Computed values

- CuCrZrS4 in P2: r²SCAN shifted to the HSE06 gap static refractive index n(0) 3.20, ion-clamped dielectric constant 10.2, refractive index at 589 nm 4.04, birefringence in the long-wavelength limit 0.203, birefringence Δn at 589 nm 0.315, threshold energy for direct absorption of 1 per micrometer 1.66 eV
- BaLu2O4 in Pnma: r²SCAN shifted to the HSE06 gap static refractive index n(0) 1.97, ion-clamped dielectric constant 3.90, refractive index at 589 nm 2.01, birefringence in the long-wavelength limit 0.023, birefringence Δn at 589 nm 0.025, Abbe coefficient 45
- LuBiV2O8 in I-4m2: r²SCAN shifted to the HSE06 gap static refractive index n(0) 2.19, ion-clamped dielectric constant 4.81, refractive index at 589 nm 2.27, birefringence in the long-wavelength limit 0.193, birefringence Δn at 589 nm 0.217, Abbe coefficient 21
- NiVO3 in P-1: r²SCAN+U shifted to the HSE06 gap static refractive index n(0) 2.35, ion-clamped dielectric constant 5.53, refractive index at 589 nm 2.47, birefringence in the long-wavelength limit 0.235, birefringence Δn at 589 nm 0.266, threshold energy for direct absorption of 1 per micrometer 2.76 eV
- TiCrFeAl in F-43m: r²SCAN shifted to the HSE06 gap static refractive index n(0) 4.33, ion-clamped dielectric constant 18.8, refractive index at 589 nm 5.95, threshold energy for direct absorption of 1 per micrometer 2.02 eV, theoretical excess of the optical onset over the energy gap 0.68 eV, threshold energy for direct absorption of 10 per micrometer 2.15 eV
- Cs2AgPuCl6 in Fm-3m: r²SCAN+rVV10 shifted to the HSE06 gap static refractive index n(0) 1.73, ion-clamped dielectric constant 2.98, refractive index at 589 nm 1.75, Abbe coefficient 36, threshold energy for direct absorption of 1 per micrometer 3.52 eV, theoretical excess of the optical onset over the energy gap 0.38 eV
- C13H12Br2N4OZn in P-1: r²SCAN+rVV10 shifted to the HSE06 gap static refractive index n(0) 1.95, ion-clamped dielectric constant 3.79, refractive index at 589 nm 2.20, birefringence in the long-wavelength limit 0.636, birefringence Δn at 589 nm 1.150, threshold energy for direct absorption of 1 per micrometer 2.51 eV
- Zr2ON2 in P1: r²SCAN shifted to the HSE06 gap static refractive index n(0) 2.57, ion-clamped dielectric constant 6.59, refractive index at 589 nm 2.70, birefringence in the long-wavelength limit 0.037, birefringence Δn at 589 nm 0.048, Abbe coefficient 16
- La2MnGaO6 in P21/c: r²SCAN+U shifted to the HSE06 gap static refractive index n(0) 2.14, ion-clamped dielectric constant 4.58, refractive index at 589 nm 2.21, birefringence in the long-wavelength limit 0.124, birefringence Δn at 589 nm 0.130, threshold energy for direct absorption of 1 per micrometer 2.96 eV
- Y3IrO6 in R-3: r²SCAN shifted to the HSE06 gap static refractive index n(0) 2.07, ion-clamped dielectric constant 4.27, refractive index at 589 nm 2.11, birefringence in the long-wavelength limit 0.057, birefringence Δn at 589 nm 0.063, Abbe coefficient 33
- CsTaI6 in C2/c: r²SCAN shifted to the HSE06 gap with spin–orbit coupling static refractive index n(0) 2.60, ion-clamped dielectric constant 6.78, refractive index at 589 nm 2.99, birefringence in the long-wavelength limit 0.129, birefringence Δn at 589 nm 0.177, threshold energy for direct absorption of 1 per micrometer 1.41 eV
- K2CdPdF6 in Fm-3m: r²SCAN shifted to the HSE06 gap static refractive index n(0) 1.55, ion-clamped dielectric constant 2.42, refractive index at 589 nm 1.58, Abbe coefficient 25, threshold energy for direct absorption of 1 per micrometer 3.67 eV, theoretical excess of the optical onset over the energy gap 0.42 eV
- GeSe in R3m: r²SCAN shifted to the HSE06 gap static refractive index n(0) 4.38, ion-clamped dielectric constant 19.2, refractive index at 589 nm 4.94, birefringence in the long-wavelength limit 0.143, birefringence Δn at 589 nm 1.066, threshold energy for direct absorption of 1 per micrometer 0.90 eV; vs observed: GeSe (Pnma): refractive index 4.25 (at 589 nm)
- Ba5Bi3F in I4/mcm: r²SCAN+rVV10 shifted to the HSE06 gap static refractive index n(0) 3.23, ion-clamped dielectric constant 10.5, refractive index at 589 nm 3.67, birefringence in the long-wavelength limit 0.152, birefringence Δn at 589 nm 0.584, threshold energy for direct absorption of 1 per micrometer 1.06 eV
- NaMoO3(IO3) in P21: r²SCAN shifted to the HSE06 gap static refractive index n(0) 2.01, ion-clamped dielectric constant 4.03, refractive index at 589 nm 2.07, birefringence in the long-wavelength limit 0.140, birefringence Δn at 589 nm 0.157, Abbe coefficient 21
- La2Cu2O2TeS in P4mm: r²SCAN shifted to the HSE06 gap static refractive index n(0) 2.63, ion-clamped dielectric constant 6.90, refractive index at 589 nm 2.84, birefringence in the long-wavelength limit 0.081, birefringence Δn at 589 nm 0.140, threshold energy for direct absorption of 1 per micrometer 2.44 eV
- (PH4)(HI2) in Cm: r²SCAN+rVV10 shifted to the HSE06 gap static refractive index n(0) 1.91, ion-clamped dielectric constant 3.64, refractive index at 589 nm 1.98, birefringence in the long-wavelength limit 0.349, birefringence Δn at 589 nm 0.411, Abbe coefficient 17
- CaPbSe2 in P4/mmm: r²SCAN+rVV10 shifted to the HSE06 gap static refractive index n(0) 3.27, ion-clamped dielectric constant 10.7, refractive index at 589 nm 4.13, birefringence in the long-wavelength limit 0.088, birefringence Δn at 589 nm 0.188, threshold energy for direct absorption of 1 per micrometer 1.27 eV
- C12H16Br2N2Na2O7S2 in C2: r²SCAN+rVV10 shifted to the HSE06 gap static refractive index n(0) 1.72, ion-clamped dielectric constant 2.97, refractive index at 589 nm 1.75, birefringence in the long-wavelength limit 0.072, birefringence Δn at 589 nm 0.080, Abbe coefficient 31
- bismuth(III) bromide (BiBr3) in C2/m: r²SCAN+rVV10 shifted to the HSE06 gap static refractive index n(0) 2.28, ion-clamped dielectric constant 5.18, refractive index at 589 nm 2.42, birefringence in the long-wavelength limit 0.046, birefringence Δn at 589 nm 0.058, Abbe coefficient 12
- C24H26N2O14Zn2 in P-1: r²SCAN+rVV10 shifted to the HSE06 gap static refractive index n(0) 1.73, ion-clamped dielectric constant 3.00, refractive index at 589 nm 1.78, birefringence in the long-wavelength limit 0.286, birefringence Δn at 589 nm 0.326, threshold energy for direct absorption of 1 per micrometer 2.46 eV
- Eu2B5O9Br in Pnn2: r²SCAN shifted to the HSE06 gap static refractive index n(0) 1.70, ion-clamped dielectric constant 2.88, refractive index at 589 nm 1.72, birefringence in the long-wavelength limit 0.021, birefringence Δn at 589 nm 0.030, Abbe coefficient 33
- Sr7Mn7O20 in P2/m: r²SCAN+U shifted to the HSE06 gap static refractive index n(0) 2.67, ion-clamped dielectric constant 7.14, refractive index at 589 nm 4.44, birefringence in the long-wavelength limit 0.495, birefringence Δn at 589 nm 3.649, threshold energy for direct absorption of 1 per micrometer 2.03 eV
- Ac3Ga2CrO9 in P-3m1: r²SCAN+U shifted to the HSE06 gap static refractive index n(0) 2.06, ion-clamped dielectric constant 4.23, refractive index at 589 nm 2.09, birefringence in the long-wavelength limit 0.001, birefringence Δn at 589 nm 0.001, Abbe coefficient 49